At the ωB97M-V//ωB97X-D3(BJ) level, the gas-phase dissociative electron attachment e⁻ + ZrMe2 → ZrMe + CH3⁻ (remark: not checked against measurements; a ground state's spin is unsure) shows a 0 K thermochemical threshold energy of 2.87 eV.

At the ωB97M-V//ωB97X-D3(BJ) level, the gas-phase reaction e + (InBr3)2 → InBr3⁺ + InBr3 + 2e (dissociative ionisation) (remark: not checked against measurements) shows a 0 K thermochemical threshold energy of 11.36 eV.

At the B2GP-PLYP-D3(BJ)//ωB97X-D3(BJ) level, the gas-phase ion-pair formation e⁻ + MgCl(NHMe) → Mg(NHMe)⁺ + Cl⁻ + e⁻ (remark: not checked against measurements) shows a 0 K thermochemical threshold energy of 8.28 eV.

At the PBE0-D3(BJ)//ωB97X-D3(BJ) level, the gas-phase ion-pair formation e⁻ + Mo(NtBu)(NMe2)2 → Mo(NMe2)2⁻ + NtBu⁺ (rearranged) + e⁻ (remark: not checked against measurements; the double hybrid and the other functionals disagree; a ground state's spin is unsure) shows a 0 K thermochemical threshold energy of 9.96 eV.

At the B2GP-PLYP-D3(BJ)//ωB97X-D3(BJ) level, the HfO⁻ + Br dissociation channel of electron attachment to an isolated HfOBr molecule (remark: not checked against measurements; includes a large, rough spin-orbit shift) shows a 0 K thermochemical threshold energy of 3.19 eV.

At the CCSD(T)//ωB97X-D3(BJ) level, the reaction IrClBr3(g) + e⁻ → IrClBr2(g) + Br⁻(g) (remark: not checked against measurements; a ground state's spin is unsure) shows a 0 K thermochemical threshold energy of -1.54 eV.

According to PBE0-D3(BJ)//ωB97X-D3(BJ), the gas-phase dissociative electron attachment e⁻ + ZnCpMe → ZnMe⁻ + Cp (remark: not checked against measurements) has a 0 K thermochemical threshold energy of 2.23 eV.

According to B2GP-PLYP-D3(BJ)//ωB97X-D3(BJ), the gas-phase dissociative electron attachment e⁻ + GeCl3I → GeCl2I⁻ + Cl (remark: not checked against measurements) has a 0 K thermochemical threshold energy of -0.12 eV.

According to PBE0-D3(BJ)//ωB97X-D3(BJ), the gas-phase ion-pair formation e⁻ + IO → O⁻ + I⁺ + e⁻ (remark: not checked against measurements) has a 0 K thermochemical threshold energy of 11.29 eV.

According to r²SCAN-D4//ωB97X-D3(BJ), the gas-phase reaction e + PtO3 → PtO2 + O⁺ + 2e (remark: not checked against measurements) has a 0 K thermochemical threshold energy of 16.80 eV.

According to r²SCAN-D4//ωB97X-D3(BJ), the gas-phase dissociative ionization e⁻ + InMe2(dmp) → InMe2 + dmp⁺ (rearranged) + 2 e⁻ (dmp: 3-dimethylaminopropyl) (remark: not checked against measurements) has a 0 K thermochemical threshold energy of 8.07 eV.

At the ωB97M-V//ωB97X-D3(BJ) level, the gas-phase dissociative ionization e⁻ + SiMe2(SH) → SiMe2 + SH⁺ + 2 e⁻ (remark: not checked against measurements) shows a 0 K thermochemical threshold energy of 13.13 eV.

According to B2GP-PLYP-D3(BJ)//ωB97X-D3(BJ), the gas-phase ion-pair formation e⁻ + InMe2(SMe) → InMe(SMe)⁺ + CH3⁻ + e⁻ (remark: not checked against measurements) has a 0 K thermochemical threshold energy of 8.92 eV.

At the r²SCAN-D4//ωB97X-D3(BJ) level, the gas-phase DEA reaction e⁻ + BiCl → Bi + Cl⁻ (remark: not checked against measurements) shows a 0 K thermochemical threshold energy of -0.42 eV.

At the PBE0-D3(BJ)//ωB97X-D3(BJ) level, gas-phase NH3⁺ formation via e⁻ + TaCl5(NH3) → TaCl5 + NH3⁺ + 2e⁻ (remark: not checked against measurements) shows a 0 K thermochemical threshold energy of 11.21 eV.

According to PBE0-D3(BJ)//ωB97X-D3(BJ), the gas-phase reaction e + TaFCl3 → TaFCl2 + Cl⁺ + 2e (remark: not checked against measurements; a ground state's spin is unsure) has a 0 K thermochemical threshold energy of 17.30 eV.

At the ωB97M-V//ωB97X-D3(BJ) level, the gas-phase dissociative ionization e⁻ + Ir(hfac)(C2H4) → Ir(C2H4)⁺ + hfac + 2 e⁻ (hfac: hexafluoroacetylacetonato) (remark: not checked against measurements) shows a 0 K thermochemical threshold energy of 11.36 eV.

According to ωB97M-V//ωB97X-D3(BJ), the gas-phase dissociative electron attachment e⁻ + ScCl2(OEt) → ScCl2 + OEt⁻ (remark: not checked against measurements; unsure, as CCSD(T) disagrees) has a 0 K thermochemical threshold energy of 3.41 eV.

According to PBE0-D3(BJ)//ωB97X-D3(BJ), the gas-phase ion-pair formation e⁻ + GaMe(OMe) → Ga(OMe)⁺ + CH3⁻ + e⁻ (remark: not checked against measurements) has a 0 K thermochemical threshold energy of 9.86 eV.

At the B2GP-PLYP-D3(BJ)//ωB97X-D3(BJ) level, the gas-phase ion-pair dissociation e⁻ + CHFClI → CFClI⁺ + H⁻ + e⁻ (remark: not checked against measurements) shows a 0 K thermochemical threshold energy of 11.31 eV.

According to PBE0-D3(BJ)//ωB97X-D3(BJ), the gas-phase dissociative electron attachment e⁻ + AlH2(NEt2) → AlH(NEt2) + H⁻ (remark: not checked against measurements) has a 0 K thermochemical threshold energy of 2.83 eV.

At the r²SCAN-D4//ωB97X-D3(BJ) level, the gas-phase dissociative ionization e⁻ + Cu(OH)2 → Cu(OH) + OH⁺ + 2 e⁻ (remark: not checked against measurements; the double hybrid and the other functionals disagree) shows a 0 K thermochemical threshold energy of 16.44 eV.

At the r²SCAN-D4//ωB97X-D3(BJ) level, the gas-phase reaction e + PCl5 → PCl4 + Cl⁺ + 2e (remark: not checked against measurements) shows a 0 K thermochemical threshold energy of 15.24 eV.

According to PBE0-D3(BJ)//ωB97X-D3(BJ), the gas-phase dissociative electron attachment e⁻ + CH2I2 → CHI2⁻ + H (remark: not checked against measurements) has a 0 K thermochemical threshold energy of 2.15 eV.